With r2SCAN with HSE06 band edges, we obtain for the ZrO2/crystalline Nb3ZrC4 interface, with 7 interfacial O atoms per nm² (remark: a learned potential made the glass; doubtful) a p-type Schottky barrier of 3.858 eV.

With r2SCAN+rVV10 with HSE06 band edges, we obtain for P-3m1 La2O2S(01-11) on Pna21 MgSiN2(100) a VBO (La2O2S relative to MgSiN2) of -0.26 eV and a CBO (La2O2S relative to MgSiN2) of -1.77 eV.

With r2SCAN, we obtain for germanium replacing silicon at the interface between Er3Si5(0001) and Si(111) (1.3×10¹⁴ cm⁻²) (remark: an idealized interface; this method failed its lab check) a Schottky barrier height for electrons, φBn of 0.09 eV and a barrier height for hole injection from the contact of 0.69 eV.

With r2SCAN+rVV10 with HSE06 band edges, we obtain for a Sr3SiO (100) [Pnma]/CdS (110) [F-43m] stack a VBO (Sr3SiO relative to CdS) of 1.80 eV and a CBO (Sr3SiO relative to CdS) of 0.37 eV.

Calculations on Pnma GdScO3(001) on Fddd Sc2Te3(001) with r2SCAN+rVV10 with HSE06 band edges (remark: 4f levels left out) yield a VBO (GdScO3 relative to Sc2Te3) of -3.60 eV and a CBO (GdScO3 relative to Sc2Te3) of 2.36 eV.

Calculations on a SrGa4O7 (100) [C2/c]/MgF2 (101) [P4_2/mnm] stack with r2SCAN+rVV10 with HSE06 band edges yield a VBO (SrGa4O7 relative to MgF2) of 2.72 eV and a CBO (SrGa4O7 relative to MgF2) of -2.54 eV.

Calculations on Ca4Bi2O (001) [I4/mmm]/ZnO (10-10) [P6_3mc] with r2SCAN+rVV10 yield an ideal work of separation (W_sep) of 1.14 J/m², a shortest film–substrate distance of 2.22 Å and an interface dipole barrier of -0.44 eV.

Calculations on the Ta (100)–1L-SnS2 interface with r2SCAN+rVV10 (remark: the sheet didn't stay whole) yield an unrelaxed work of separation W_sep of 8.808 J/m², a sheet-to-surface distance of 1.252 Å, a contact work function of 3.927 eV and a vacuum level (VL) shift due to the added sheet of 1.765 eV.

With r2SCAN, we obtain for BP (110) contacted by V2B3 an interface energy per unit area of 2.48 J/m².

With r2SCAN+rVV10 with HSE06 band edges, we obtain for Pm-3m YB6(110) on I-42d CdSiAs2(101) (remark: this method failed a lab check: a barrier's change between two metals on one substrate) an n-type Schottky barrier of 1.06 eV and a p-type Schottky barrier of 0.40 eV.

With r2SCAN, we obtain for Ba on GaN(000-1) an interface energy per unit area of 0.98 J/m².

With r2SCAN with HSE06 band edges, we obtain for InAlAs2 (001) contacted by ZrSi2 (remark: this method failed a lab check: a barrier's change between two contacts on one III–V crystal; this method failed a lab check: a barrier's change between two nitrides or other such compounds on Si or Ge) an n-type Schottky barrier of 0.43 eV and a p-type Schottky barrier of 0.93 eV.